First-principles data

Ag2KMg2RbTe4 (space group C222, no. 21)
functional: GW (G0W0 from PBE)
calculated band gap: 2.32 eV

gold palladium antimonide (AuPdSb) (space group F-43m, no. 216)
functional: DFT-HSE06
calculated band gap: 0.00 eV

MoRu2Si3 (space group P4/mmm, no. 123)
functional: MS0
calculated band gap: 0.00 eV

Al3AsPSb (space group C222, no. 21), uniaxial strain ∥ [010]: -3%, transverse dimensions constant
functional: GW (G0W0 from r2SCAN)
calculated band gap: 1.61 eV

indium gallium aluminum antimonide (InGa2AlSb4) (space group P-42m, no. 111)
functional: optB88-vdW
calculated band gap: 0.00 eV

titanium vanadium carbide (TiVC) (space group P4/nmm, no. 129)
functional: DFT-HSE06
calculated band gap: 0.00 eV

cadmium lead fluoride (CdPbF6) (space group R-3, no. 148)
functional: DFT-HSE06
remark: doubtful: it relaxed to a cell whose proportions differ from the given one's by over 8%
calculated band gap: 4.26 eV

Bi4CdSb4Se (space group R3m, no. 160)
functional: vdW-DF3-opt2
calculated band gap: 0.00 eV

Al4AsNP2 (space group R3m, no. 160), 6 GPa
functional: DFT-HSE06
calculated band gap: 0.59 eV

At3In (space group C2/m, no. 12)
functional: vdW-DF-cx
calculated band gap: 0.81 eV

Hf-Ni-Bi compound HfNiBi (space group F-43m, no. 216), (110) plane strained biaxially by +3%
functional: sX-LDA
calculated band gap: 0.00 eV

C4HfSiTi6 (space group P-6m2, no. 187), cell parameters taken from Ti6AlSiC4
functional: HSE12s
calculated band gap: 0.00 eV

LiZrPtIn (space group F-43m)
functional: rSCAN
calculated band gap: 1.18 eV

AsB3N2 (space group C222, no. 21)
functional: HSEsol
calculated band gap: 1.57 eV

2H-CuO2Sc, uniaxial strain ε = +1% along [0001]
functional: DD-r2SCANH
calculated band gap: 4.10 eV
measured: unstrained CuO2Sc (phase not stated): band gap 3.5 eV

AlAsHNa (space group P6_3mc, no. 186), uniaxial strain ε = +2% along [11-20]
functional: DFT-HSE06
calculated band gap: 2.61 eV

YNi2Ge (space group R-3m)
functional: DFT-HSE06
calculated band gap: 0.00 eV

Ba-Ca-Li-Zn compound BaCaLi2Zn2 (space group P-3m1, no. 164)
functional: DFT-PBEsol
calculated band gap: 0.00 eV

tungsten digermanide (space group I4/mmm, no. 139), uniaxial strain ∥ [100]: +1.5%, transverse dimensions constant
functional: BEEF-vdW
calculated band gap: 0.00 eV

magnesium zinc cadmium oxide (Mg4ZnCdO6) (space group C2/m, no. 12)
functional: DFT-r2SCAN
calculated band gap: 3.22 eV

AgIn5S4Se4 (space group P-42m)
functional: DFT (LDA)
calculated band gap: 0.15 eV

strontium titanium tin oxide (Sr2TiSnO6) (space group I4/m, no. 87)
functional: DFT-HSE06
calculated band gap: 4.72 eV

KNaSe (space group P4/nmm)
functional: DFT-HSE06
calculated band gap: 3.02 eV

La-Cu-Al-Ga compound LaCuAl2Ga (space group I4mm, no. 107)
functional: DFT-HSE06
calculated band gap: 0.00 eV